Q: What does scalar-relativistic r2SCAN give for the Sn–Hf pair (neutral atoms, isolated) (spin-polarized (unrestricted), lowest state found) (remark: spin-contaminated, so the true ground state's may differ)?
A: The net number of unpaired spins (1.6 Å apart) is 0.00 and the net number of unpaired spins (1.8 Å apart) is 0.00.

Task: estimate the scalar-relativistic r2SCAN result for the Xe–Ir pair (neutral atoms, isolated) (spin-polarized (unrestricted), lowest state found).
Answer: net number of unpaired spins (2.6 Å apart) 3 and net number of unpaired spins (2.8 Å apart) 3

Task: estimate the scalar-relativistic r2SCAN result for the Na–I pair (neutral atoms, isolated) (spin-polarized (unrestricted), lowest state found).
Answer: net number of unpaired spins (1.8 Å apart) 0.00, net number of unpaired spins (2 Å apart) 0.00 and net number of unpaired spins (2.2 Å apart) 0.00

Q: What does scalar-relativistic MP2 give for the He–Co pair (neutral atoms, isolated) (spin-polarized (unrestricted), lowest state found) (remark: unlike r2SCAN's)?
A: The net number of unpaired spins (1.3 Å apart) is 3.

Q: What does scalar-relativistic LDA give for the Ni–Sb pair (neutral atoms, isolated) (spin-polarized (unrestricted), lowest state found) (remark: unlike r2SCAN's)?
A: The net number of unpaired spins (2.2 Å apart) is 1.

Q: What does scalar-relativistic r2SCAN give for the Pd–Bi pair (neutral atoms, isolated) (spin-polarized (unrestricted), lowest state found) (remark: spin-contaminated, so the true ground state's may differ)?
A: The net number of unpaired spins (0.6 Å apart) is 1.

Q: What does scalar-relativistic LDA give for an isolated pair of neutral Pd and Re atoms (lowest electronic state found, spin-unrestricted) (remark: unlike r2SCAN's)?
A: The net number of unpaired spins (0.7 Å apart) is 3 and the net number of unpaired spins (1.6 Å apart) is 1.

Q: What does scalar-relativistic r2SCAN give for the Ar–Hg pair (neutral atoms, isolated) (spin-polarized (unrestricted), lowest state found)?
A: The net number of unpaired spins (0.3 Å apart) is 2, the net number of unpaired spins (0.35 Å apart) is 2, the net number of unpaired spins (0.4 Å apart) is 2, the net number of unpaired spins (0.45 Å apart) is 2, the net number of unpaired spins (0.5 Å apart) is 2 and the net number of unpaired spins (0.6 Å apart) is 2.

Task: estimate the scalar-relativistic Hartree-Fock result for the Co–Pt pair (neutral atoms, isolated) (spin-polarized (unrestricted), lowest state found) (remark: unlike r2SCAN's).
Answer: net number of unpaired spins (0.6 Å apart) 3, net number of unpaired spins (1.5 Å apart) 5 and net number of unpaired spins (1.6 Å apart) 5

Task: estimate the scalar-relativistic r2SCAN result for the Mn–Nb pair (neutral atoms, isolated) (spin-polarized (unrestricted), lowest state found).
Answer: net number of unpaired spins (0.25 Å apart) 0.00, net number of unpaired spins (0.3 Å apart) 2, net number of unpaired spins (0.35 Å apart) 2, net number of unpaired spins (0.4 Å apart) 2, net number of unpaired spins (0.45 Å apart) 2 and net number of unpaired spins (0.5 Å apart) 2

Q: What does scalar-relativistic r2SCAN give for an isolated neutral Te–Te atom pair (spin-polarized (unrestricted), lowest state found)?
A: The net number of unpaired spins (2.4 Å apart) is 2.

Q: What does scalar-relativistic CCSD(T) give for the Mo–Ba pair (neutral atoms, isolated) (spin-polarized (unrestricted), lowest state found) (remark: unlike r2SCAN's)?
A: The net number of unpaired spins (1.2 Å apart) is 0.00, the net number of unpaired spins (1.5 Å apart) is 2, the net number of unpaired spins (1.6 Å apart) is 2 and the net number of unpaired spins (1.8 Å apart) is 2.